Computed values

compound	symmetry	case	functional	remark	result
periclase (MgO)	-	complex formed by a substitutional N impurity at the O site and a substitutional B impurity at the Mg site, charge 0, Cs symmetry, local vibrational mode: the 4th highest of 4, shared by the defect's B and N	r²SCAN	its lab check passed, but had no case like this	harmonic frequency 774 cm^-1; harmonic vibrational frequency with the defect's ¹⁴N replaced by ¹⁵N 771 cm^-1; harmonic local-mode frequency with boron-10 substituted for the defect's boron-11 atom 798 cm^-1
monoclinic HfO2(-111) fluorinated to 18.3 F atoms/nm²	-	C atom (bonded to 3 H and C) of intact adsorbed AlMe2(OiPr), surface concentration Γ = 0.76 nm⁻²	HSE06 ΔSCF on r2SCAN+rVV10 geometries	not checked against measurements; the surface is metastable, as it has a lower form; a bond of the surface opens	C 1s CLS (zero at C attached to 3 H and C in gas-phase Me2AlOiPr) 1.69 eV
interstitial hydrogen near the interface of SiO2 with Si0.5Ge0.5(001) pseudomorphically strained to Si	-	0.4 Å from interface 2 in a-SiO2, bonded to 1 Si for q = +1 and to 1 Si for q = -1	HSE06	one site in one model; its rebonding leaves an atom further out short of a bond; this method missed its lab check	(0/-1) charge transition level above the VBM of Si0.5Ge0.5 0.41 eV; depth of the (0/-1) level below the Si0.5Ge0.5 conduction band minimum 0.33 eV; ε(0/-1) − E_VBM, a-SiO2 5.06 eV; E_C − E_t (0/-1, a-SiO2) 2.41 eV
hydroxylated anatase TiO2(001) surface (4.7 terminal OH/nm²)	-	C atom (in C11H19O2Ti; bonded to 3 H and C; 2.1 Å above the adsorbate-free surface's top heavy atom; one of 2 alike) of the adsorbed product of the step O-Ti(C5Me5)(OMe)2* + H2O → O-Ti(C5Me5)(OH)(OMe)* + MeOH (earlier: Ti(C5Me5)(OMe)3 binds at O-H and loses OMe as MeOH), surface concentration Γ = 0.78 nm⁻²	PBEsol ΔSCF on r2SCAN+rVV10 geometries	its lab check passed, but had no case like this; the real surface's full reconstruction is left out; the product may have lower forms	C 1s binding energy (referenced to the vacuum level of the adsorbate-free surface, calibrated to one measured line) 290.42 eV
CF2 adsorbed on bare NiO(100)	-	coverage 0.73 per nm², intact	r2SCAN+rVV10	not checked against measurements; no Hubbard U	energy of adsorption, negative when adsorption is favorable -1.84 eV
intermetallic CuAl2	I4/mcm	pair of substitutional ruthenium (replacing copper) and interstitial carbon atoms, theta-phase crystal structure, 96 atomic sites per supercell	r²SCAN	not checked against measurements	binding energy of the lowest-energy configuration found (positive = attractive) 0.210 eV
gas-phase abstraction Rh(acac)(cod) + CH3 → Rh(cyclo[CH2CH2CHCHCH2CHCHCH])(acac) + CH4	-	acac: acetylacetonate, cod: 1,5-cyclooctadiene	ωB97X-D3(BJ)	-	net atomic charge of Rh in the first product by Hirshfeld partitioning 0.35 e; new C–H bond length in the second product 1.10 Å; MBO of the newly formed C–H bond in product 2 1.00; Hirshfeld charge on C in the second product -0.17 e
non-crystalline CaMgSi2O6	-	reaction Si-O + NH3 → Si-NH2 + H-O of one molecule with one Si-O bond, one site selected for a low-lying product, d(Si–O) = 1.65 Å, attacked Si with 4 O neighbors, leaving O with 1 Si and 2 Mg, ∠ at O = 113° and 125° from this bond	rev-vdW-DF2 on r2SCAN+rVV10 geometries	not checked against measurements; a learned potential made the glass; other bonds change too; the search is unsure in glasses with a metal	pre-reactive complex energy relative to the separated reactants (free molecule and empty glass) 0.00 eV
N_O near the a-SiO2/a-InGaZnO4 interface	-	6.3 Å from interface 2 on the amorphous InGaZnO4 side	r²SCAN	one site in one model; the glass itself may hold the carrier; includes a wider rearrangement of the stack; the same calculation in HSE06 missed its lab check	ε(+2/-1) − E_VBM, a-InGaZnO4 1.34 eV
short-circuited Mo(110)/Pca2_1-Hf0.5Zr0.5O2(001)/Mo(110) heterostructure	-	8 cation planes thick, ordered alloy, bcc Mo strained to fit the film, abrupt single-domain model, polarization counted from cubic fluorite, with Ta in place of all the outermost cations and 1/2 O added for each outermost cation at its top interface	PBEsol on r2SCAN+rVV10 geometries	not checked against measurements; such voltages were far off in lab checks, mostly with the wrong sign	built-in voltage V_bi (top minus bottom electron barrier, D = 0) 0.23 V
gaseous Ir(acac)	-	name: (acetylacetonato)iridium	CCSD(T)//ωB97X-D3(BJ)	not checked against measurements	vertical ionization energy 7.04 eV; AIE 7.02 eV
amorphous In-Zn-O with In:Zn = 5:1	-	O atom (bonded to 2 In and 2 Zn; 3.74 Å from the defect) at interstitial H (charge -1; as a hydroxyl; nearest metals Zn at 2.5 Å, Zn at 2.6 Å, In at 2.7 Å, In at 2.7 Å and In at 2.8 Å)	r²SCAN	not checked against measurements; a learned potential made the glass; it may ionize in a larger cell; metals trap two of the electrons, and in HSE06 such forms are almost never as stable as charge +1; without the cell's charged background, about 0.2 eV higher per unit of positive charge; with the core hole its sign may differ	ΔE_B(O 1s, initial state) with respect to the pristine-film O average 0.57 eV; initial-state chemical shift of the O 1s XPS binding energy from the same atom's defect-free value -0.02 eV
reaction Rh(CH2CHCH2)(CO)2* → Rh(CH2CHCH2)(CO)* + CO* on Al/Rh-terminated RhAl(110) precovered with 4.0 C2H5 per nm²	-	periodic surface cell of 1.01 square nanometres	RPBE//rev-vdW-DF2	-	E_TS − E(gas-phase reactant) 0.31 eV; coverage-induced shift of the transition-state energy from its clean-surface value, both relative to the gas phase 1.58 eV
reaction Ru(cymene)(chd)* → Ru(cymene)* + chd* on Ru(0001) precovered with 7.5 O per nm²	-	1.59 nm² cell, chd: 1,3-cyclohexadiene, cymene: p-cymene	harmonic transition-state theory on rev-vdW-DF2	this method missed its lab check on clean surfaces' barriers; the path may rise further; only an estimate, as no saddle converged; may be too fast, as any rise to the separated fragments isn't counted	log10 of the reactive sticking probability at 300 °C, assuming no blocking by the layer -3.7
Nb	Im-3m	Hf_Nb at the 1/2⟨111⟩ screw dislocation, slip vector 1/2⟨111⟩, line sense along ⟨111⟩, one defect per 8.5 Å of dislocation length	RPBE on PBEsol geometries	the same calculation in r2SCAN missed its lab check in other metals	segregation energy to the dislocation, sign chosen so that positive means attraction 0.15 eV
tantalum carbide (Ta2C)	P-3m1	osmium impurity atoms dissolved, Δμ_i ≤ 0 and vacancy E_f ≥ 0 as the only bounds on the rich limits, no limits from other compounds	PBEsol on r2SCAN geometries	the same calculation in r2SCAN missed its lab check	Q (V_Ta mechanism, equilibrium, Ta-rich, from the most stable site) 8.56 eV; equilibrium activation energy Q for diffusion via Ta vacancies in the C-rich limit, measured from its lowest-energy site 7.56 eV